Computed values

Calculations on Ag5In2Ga2 [#12] with r2SCAN meta-GGA yield a bulk modulus of 73 GPa.
Calculations on Ba6SbTe2I3 [C2/m] with r2SCAN+rVV10 yield a states at the Fermi level of 0.38 per eV per atom.
With r2SCAN meta-GGA, we obtain for CaIrSb [#62] a states at the Fermi level per eV per atom of its element (Ca 3d) of 0.26, a states at the Fermi level per eV per atom of its element (Ir 5d) of 0.55, a states at the Fermi level per eV per atom of its element (Sb 5s) of 0.042 and a states at the Fermi level per eV per atom of its element (Sb 5p) of 0.39.
With r2SCAN shifted to the HSE06 gap, we obtain for Fr2RaNb2O7 [#12] an onset of direct absorption at 1 per μm of 4.54 eV, a calculated onset above band gap of 0.78 eV, an onset of direct absorption at 10 per μm of 5.06 eV, a direct absorption at 589 nm of 0.00 per μm and an efficiency of an ideal solar cell 0.5 μm thick by direct absorption of 0.0 %.
Calculations on Cd3Se2S [#9] with r2SCAN+rVV10 yield a bulk over shear modulus of 3.81, a longitudinal sound speed of 3.79 km/s, a transverse sound speed of 1.67 km/s, a mean sound speed of 1.89 km/s, a Debye temperature of 187 K and a minimum lattice thermal conductivity of 0.44 W/(m K).
Calculations on BaSrMo2O6 [#139] with r2SCAN+U yield a formation energy of -2.6 eV/atom.
With r2SCAN meta-GGA, we obtain for HfFe4B [#191] an electrons per atom (filled shells, Hf 5d) of 3.0, a band centre from the Fermi level (filled shells, Hf 5d) of -2.77 eV, an electrons per atom (filled shells, Fe 3d) of 6.8, a band centre from the Fermi level (filled shells, Fe 3d) of -2.73 eV, an electrons per atom (filled shells, B 2p) of 2.8 and a band centre from the Fermi level (filled shells, B 2p) of -4.36 eV.
With r2SCAN meta-GGA, we obtain for PrMg2Cu9 [#194] a width of hyperbolic range of 0.00 eV and a mean interband ε2 from 800 to 2500 nm of 61.